First-principles data

Within rev-vdW-DF2, the Vac_Sn^{0} defect (site 1 of 4) in tetragonal ordered Sn0.5Ge0.0625Si0.4375 (space group P-4) (32-atom cell) is found to have a computed E_gap (HOMO-LUMO) of 0.000 eV. Within PBEsol, the Vac_Br^{0} defect (site 2 of 2) in rhombohedral NaLiSn2Br6 (space group R3) (30-atom cell) is found to have a net magnetic moment of the simulation cell (spin only) of 1 μ_B and a highest spin moment of any atom of 0.245 μ_B. Within PBEsol+DMFT, the (110) surface of Pt2Ni3 (space group I4/mmm) (3.8 Å film) is found to have a maximum dynamically screened moment of a d shell in the paramagnetic state of 0.667 μ_B, a maximum short-time (τ = 0) d-shell moment of 1.061 μ_B and a quasiparticle mass enhancement of 2.854. Within HSE06, the Vac_Ga^{0} defect (6-fold site) in monoclinic Y2Pd2Ga3 (space group C2/m) (28-atom cell) is found to have an average DOS within approximately ±0.4 eV of the Fermi level of 0.459 states/eV per atom. Within MACE-MPA-0 (machine-learned potential), LiRuO3 (space group R3c) is found to have a VRH shear modulus G of 67.24 GPa, a Hill-averaged Young's modulus of 174.6 GPa, an elastic modulus C11 of 244.8 GPa, an elastic modulus C12 of 90.05 GPa, an elastic modulus C13 of 109.9 GPa and an elastic modulus C33 of 191.1 GPa. Within LDA, a neutral Rh vacancy in V6RhPd (space group Pm-3) (32-atom cell) is found to have an average DOS within approximately ±0.4 eV of the Fermi level of 1.241 states/eV per atom. Fe2Si7GeAs3P5 (space group P1) was studied in r2SCAN, where its formation enthalpy equals -0.17 eV/atom. Within r2SCAN, the (111) surface plane of cubic VMo (space group Fd-3m) (10.5 Å film) is found to have a computed energy band gap of 0.00 eV. Within HSE06+D3(BJ), the Cu_i^{0} defect in rhombohedral Hf2TiTe6 (space group R-3) (36-atom cell) is found to have an average DOS within approximately ±0.4 eV of the Fermi level of 0.280 states/eV per atom. The (100) surface plane of monoclinic Zr6B2CS3 (space group C2/m) (7.5 Å film) was studied in PBEsol, where its specific surface energy equals 1.33 J/m². Mo substituting for Ta in HfTaAg (space group P4/nmm) (1 in 8) was studied in HSE06, where its average DOS within approximately ±0.4 eV of the Fermi level equals 0.643 states/eV per atom. The Nb_W defect (next to 1 Ge and 9 Si) in orthorhombic W3MoGeSi7 (space group Imm2) (1 in 9) was studied in MACE-MPA-0 (machine-learned potential), where its substitution energy E_sub equals -0.43 eV. Within HSE06, the (110) surface plane of chalcopyrite BeGeAs2 (7.6 Å film) is found to have an ionization potential (IP) of 5.50 eV. The (010) surface plane of orthorhombic CoAl2TeO8 (space group Cmmm) (9.5 Å film) was studied in r2SCAN, where its highest spin moment of any atom equals 0.877 μ_B. The Vac_Se^{0} defect (site 1 of 3) in monoclinic HfPt4S4Se6 (space group C2/m) (30-atom cell) was studied in r2SCAN+D3(BJ), where its computed largest Eg near the Fermi energy equals 0.230 eV and its computed E_gap (HOMO-LUMO) equals 0.230 eV. The As_Te defect in orthorhombic Cu2CdSnSe2Te2 (space group Fmm2) (1 in 8) was studied in r2SCAN, where its substitution energy E_sub equals 0.65 eV. A slab model of the (001) surface of MoCo2 (about 8 Å thick ({0001} on the underlying hexagonal axes), with Al for the outermost Co) was studied in vdW-DF2, where its total magnetic moment per atom equals 0.09 μB/atom. A slab model of the (100) surface of LaTi2Ga4 (about 14 Å thick (on the ordered crystal's own axes), with Al for the outermost Ga) was studied in PBEsol, where its average DOS within approximately ±0.2 eV of the Fermi level equals 1.081 states/eV per atom. Within vdW-DF-cx, tetragonal Co2NiAl3 (space group P4/mmm) is found to have an average DOS within approximately ±0.4 eV of the Fermi level of 0.546 states/eV per atom. Within PBEsol, the (010) surface of CdHgSe2 (space group Cm) (10.8 Å film) is found to have a conduction band minimum below the vacuum level of 4.72 eV. The (010) surface plane of orthorhombic Ni8ZnSi2 (space group Immm) (9.3 Å film) was studied in r2SCAN, where its specific surface energy equals 2.34 J/m². The Pd_Cu^{0} defect in hexagonal Sr2PdCuAs2 (space group P-6m2) (24-atom cell) was studied in r2SCAN, where its average displacement of first-nearest-neighbor atoms away from the defect site equals 0.068 Å and its largest atomic shift in the host crystal equals 0.068 Å. Within PBEsol, the (100) surface plane of tetragonal Pt4Zn3Ga (space group I4/mmm) (10.0 Å film) is found to have a specific surface energy of 1.79 J/m². trigonal Zn3SiGe2C3S3 (space group P31m) was studied in PET-OMat-S (machine-learned potential), where its VRH shear modulus G equals 71.95 GPa, its Hill-averaged Young's modulus equals 177.2 GPa, its highest zone-center phonon frequency of the computed cell equals 673.9 cm⁻¹, its ΔE_mix vs. P3m1 ZnGeCS and P3m1 ZnSiCS equals -2.888 meV/atom, its polycrystalline Poisson's ratio ν (Hill average) equals 0.231 and its polycrystalline longitudinal elastic wave velocity vl equals 6.697 km/s. Within HSEsol, the (010) surface of KHO (space group P21/c) (3.9 Å film) is found to have a computed smallest direct gap of 4.417 eV. Within r2SCAN+D3(BJ), a neutral Te-on-As antisite (site 1 of 3) in Sc6As5Te (space group C2/m) (36-atom cell, from the pure elements) is found to have a formation energy of 0.62 eV. Within r2SCAN+D3(BJ), a free-standing 2D crystal of monoclinic TaWS3Se (space group Pm) (1 layer) is found to have an average nearest-neighbor distance ⟨dNN⟩ of 2.440 Å, a geometric thickness (center to center of the outermost atoms) of 3.251 Å, a length of lattice vector a of 3.291 Å and a b of 5.708 Å. TaCo6Al5 (space group Cmmm) was studied in BEEF-vdW (remark: doubtful: it includes the strain energy of another functional's geometry), where its formation enthalpy equals -0.53 eV/atom. monoclinic Pt2AsN3 (space group P2_1) was studied in PBEsol, where its average distance from N to the nearest atom equals 1.502 Å and its average distance from As to the nearest atom equals 1.834 Å. Within vdW-DF3-opt2, the In_Mg defect in trigonal Sr3Mg2Cu2As4 (space group P-3m1) (1 in 8) (remark: doubtful: it includes the strain energy of another functional's geometry) is found to have a substitution energy E_sub of 1.72 eV. Within HSE06, the (110) surface plane of tetragonal Y5AgIn4 (space group P4/mmm) (10.0 Å film) is found to have an average DOS within approximately ±0.2 eV of the Fermi level of 0.557 states/eV per atom. Within r2SCAN, the Vac_Ti^{0} defect (13-fold site) in tetragonal Ti4CoPd (space group P4/mmm) (24-atom cell, from the pure elements) is found to have a formation energy of 3.30 eV.